Formula, Symmetry, Case, Theory, Remark, Result
O vacancy occupied by a single H atom in amorphous In-Ga-Zn-O (In:Ga:Zn = 3:2:1), -, "charge +1, with H bonded to In at 1.93 Å, In at 2.22 Å, In at 2.23 Å, and 2.61 Å from the nearest O", r2SCAN, a learned potential made the glass; this method's wavenumbers just missed their lab check, frequency of the highest harmonic H mode 1170 1/cm; Bader charge on H -0.48 e
"AlMeCl2 adsorbed on Ru(0001), with a quarter layer of O in hcp hollows (2×2)", -, "coverage 0.99 per nm², intact", vdW-DF2, -, d_min(Al_ads-O_surf) 1.84 Å
cleavage of the Ti–O bond by aqueous HF2⁻ in the TiF3-OTi(OH)3 cluster model of TiO2, -, "3 further explicit waters, etchant at 1 mol/L, a path on which the metal first binds the new group", r2SCAN-D4/SMD//B3LYP-D4, "this method missed its lab check; the change with temperature is unreliable; the metal has fewer neighbors than in many solids, so may react far more easily than its film; the metal may hold too few waters; ωB97M-V's barriers on metals are below measured ones; forms with a further bridge, which can be much lower, were left out", log10 of the per-bond transition state theory rate in s⁻¹ at 80 °C in 1 M etchant 6.6
a-Al2O3 (7.2 OH/nm²), -, "MoO2Cl2 adsorbed on a full inhibitor layer of ethanol (bound by EtOH + OH* → C2H5O* + H2O; 5.4 per nm²), less one molecule per cell,, 1.11 nm² cell", transition-state theory on r2SCAN+rVV10, not checked against measurements; one patch of a glass that a learned potential made; the slab has a lower form; with estimated vibrations, "Ea(molecular desorption, 400 °C) in the Arrhenius rate law 0.94 eV; base-10 logarithm of the Arrhenius A factor for non-dissociative desorption in s⁻¹ at 400 °C 18.4; decadic logarithm of the molecular desorption rate constant in s⁻¹ at 250 °C 9.3; decadic logarithm of the molecular desorption rate constant in s⁻¹ at 400 °C 11.3; decadic logarithm of the molecular desorption rate constant in s⁻¹ at 550 °C 12.6"
aqueous cleavage of the Si-H bond of Si-H on the dimer of a nine-atom cage cut from Si(100) and capped with H (a cluster model of silicon) by OH⁻, -, "3 further explicit waters, etchant at 1 mol/L, associative path", ωB97M-V/SMD//B3LYP-D4, this method missed its lab check, "electronic energy of the reactant complex relative to the isolated reactants -23.5 kJ/mol; electronic energy of the first saddle point (Si–O bond formation) measured from the separated reactants -19.6 kJ/mol; electronic energy change from the separated reactants to the first intermediate (adduct) -41.9 kJ/mol; ΔE_elec of the Si–H bond-breaking transition state TS2 vs. separated reactants 8.4 kJ/mol; electronic energy change from the isolated reactants to the second intermediate (bond cleaved, center bearing a new group) 6.1 kJ/mol; electronic energy of TS3 (H transfer) relative to the separated reactants 8.3 kJ/mol"
AlSb, -, -, HSE06, -, Sb–Al interatomic distance (4 closest Al neighbours) 2.66 Å; radial force constant kr between Sb and each of its 4 nearest Al neighbours 5.2 eV/Å²
P + La system (two neutral atoms in free space), -, "lowest electronic state found, relative to the separate atoms", scalar-relativistic CCSD(T), not checked against measurements, E_int at R = 2 Å -1.467 eV; E_int at R = 2.2 Å -3.148 eV
cubic AlP, F-43m, "Te substituting for P at an intrinsic stacking fault (ISF) on (111), charge +1", r2SCAN (VASP), -, Bader charge on Te at the site closest to the fault plane -1.4 e; distance from Te on the site closest to the fault plane to its nearest Al neighbor 2.654 Å; off-center displacement of Te at the site closest to the fault plane 0.01 Å; Bader charge on Te in the bulk-like region far from the fault -1.4 e; minimum Te–Al distance far from the fault plane 2.649 Å; distance of the Te atom from its ideal site in the bulk-like region far from the fault 0.00 Å
"orthorhombic antipolar Hf0.25Zr0.75O2 (space group No. 61, Pbca) containing uncompensated oxygen vacancies on 3.12% of the O sublattice", -, "stress-free, one quasi-random Zr24Hf8O62 cell", HSE06 on r2SCAN+rVV10 geometries, not checked against measurements, relative energy (polar Pca2_1 phase = 0) -11.9 meV per formula unit
bare (0001)-oriented cobalt surface, -, "surface Co atom (bonded to H and 9 Co; level with the adsorbate-free surface's top heavy atom; one of 4 alike) beside reacted CoCp2 (split into C10H8Co (on Co) and 2 × H (on Co)), coverage 1.19 per nm²", PBEsol ΔSCF on r2SCAN+rVV10 geometries, "its lab check passed, but had no case like this; its calibration, in a metal, may not carry over; other products may be lower; about the mean of a spin-split line", "Co 2p3/2 BE (vs. EF, one-point calibration to experiment) 778.20 eV"
bare Rh(111), -, "surface Rh atom (bonded to 9 Rh, and to 2 C of the adsorbate; 0.2 Å above the adsorbate-free surface's top heavy atom; one of 2 alike) beside intact adsorbed pyrrole, coverage 1.01 per nm²", RPBE ΔSCF on r2SCAN+rVV10 geometries, "its lab check passed, but had no case like this", "Rh 3d5/2 BE (vs. EF, one-point calibration to experiment) 307.24 eV; Rh 3d5/2 core-level shift with respect to the substrate line 0.02 eV"
Al(dmap)I2 adsorbed on Al-terminated θ-CuAl2(001), -, dmap: 1-dimethylamino-2-propoxide, rev-vdW-DF2, "some starts fell apart, so it may be short-lived", "shortest adsorbate-surface Al-Al bond length 2.67 Å; d_min(O–Al), adsorbate O to surface Al 1.89 Å; d_min(I–Al), adsorbate I to surface Al 2.75 Å; maximum C–C bond distance in the adsorbate 1.53 Å; Al-O bond length of the adsorbed species 1.90 Å; C-O bond length of the adsorbed species 1.45 Å"
amorphous SiO2 with 4.1 OH per nm², -, "C atom (in a molecule with no bond to the surface; bonded to 2 H and 2 C) of intact adsorbed Si(nPr)(OMe)3, coverage 0.69 per nm²", PBEsol ΔSCF on r2SCAN+rVV10 geometries, "not checked against measurements; one small patch, and a learned potential made the glass; the surface is metastable, as it has a lower form", core-level C 1s binding-energy shift (relative to C bonded to 2 H and 2 C in gaseous Si(nPr)(OMe)3) -0.57 eV
gaseous RuHF4, -, -, ωB97M(2)//PBE0-D3(BJ), -, ΔE(BS doublet − quartet) 47.9 kJ/mol
the gas-phase dissociative electron attachment e⁻ + Me2C=CH2 → CH3C(CH)CH3⁻ + H, -, parent molecule: isobutene, ωB97M-V//ωB97X-D3(BJ), not checked against measurements, 0 K thermochemical threshold energy 4.03 eV
"H2S adsorbed on bare tetragonal SrTiO3(001), SrO-ended", -, "coverage 0.83 per nm², intact", rev-vdW-DF2//r2SCAN+rVV10, "not checked against measurements; the real surface's reconstruction is left out; at best metastable, as a reacted form is lower in r2SCAN+rVV10", E_ads (negative for stable adsorption) -0.41 eV
wurtzite Al0.75Sc0.25N with Ti on 12.5% of the cation sites and compensating vacancies on 4.17% of the cation sites, -, "stress-free, one quasi-random Al28Sc12Ti6N48 cell, uniform polarization reversal through the layered hexagonal structure", PBEsol, not checked against measurements, "polarization switching barrier 27.0 meV per formula unit; energy offset of the reversed-polarization state from the starting state, without dopant migration 14.7 meV per formula unit; spontaneous polarisation along c, taken as half the switched charge 84.3 μC/cm²"
scandium-doped wurtzite GaN (41.7% of cation sites), -, "(0001) film at +2% biaxial strain, one quasi-random Ga28Sc20N48 cell, uniform polarization reversal through the layered hexagonal structure", r2SCAN, not checked against measurements, "polarization switching barrier 167.7 meV per formula unit; energy offset of the reversed-polarization state from the starting state, without dopant migration -1.3 meV per formula unit"
Ge(100)-(2×1) with H-Ge-Ge-H surface dimers, -, "reaction Ge-H* + SiMe3(NMe2) → Ge-SiMe3* + HNMe2 (ligand exchange on a hydrogen-ended surface), 1.28 nm² cell", r2SCAN+rVV10, not checked against measurements, "adsorption energy of the reactant before it reacts (negative values mean binding) -0.46 eV; overall reaction energy, from separated reactants to separated products -0.10 eV; energy of the adsorbed products relative to the separated reactants, before desorption -0.41 eV; E_des of the gaseous product 0.31 eV"
sinoite (Si2N2O), -, "Cl_{i}, in the lowest form on its migration path", DD-r2SCAN, not checked against measurements, "relaxation volume of the defect with charge -1, electron chemical potential at the VBM 15.9 Å^3; relaxation volume (charge state -1, electron reservoir at the CBM) 5.8 Å^3"
gas-phase dissociation ZnMe(NCO) → ZnMe + NCO, -, -, PBE0-D3(BJ)//ωB97X-D3(BJ), not checked against measurements, bond cleavage energy at 0 K 4.53 eV
monoclinic (P21/c) HfO2 where Al and Sc occupy 6.25% and 6.25% of the cation sites and compensating vacancies occupy 3.12% of the O sites, -, "stress-free, one quasi-random Hf28Al2Sc2O62 cell", HSE06, -, "direction-averaged clamped-strain static permittivity 17.6; lowest principal low-frequency permittivity at constant strain, electronic plus ionic 15.1; median principal value of the static relative permittivity tensor, constant strain 17.8; highest principal component of the static clamped-strain permittivity 19.8"
the aqueous cleavage of the Hf-O bond of Hf(OH)3-OZr(OH)3 (a cluster model of doped or mixed HfO2) by HF with H3O⁺, -, "3 further explicit waters, etchant at 1 mol/L, its parts already together, a path on which the metal first binds the new group", ωB97M-V/SMD//B3LYP-D4, "this method missed its lab check; includes the metal's uptake of water; the metal may hold too few waters; forms with a further bridge, which can be much lower, were left out", E_elec(PC) rel. to isolated reactants -247.4 kJ/mol
interstitial molecular N2 in amorphous In-Ga-Zn-O with In:Ga:Zn of 5:1:6, -, "at a site beside a void where it rests at charge 0 as an N2 molecule, with N bonded to Zn at 2.43 Å, and N bonded to no metal, Fermi level at the conduction band minimum, against N2 gas", r2SCAN, a learned potential made the glass; not checked against measurements; without dispersion; one site in one model, energy of formation for charge state 0 0.51 eV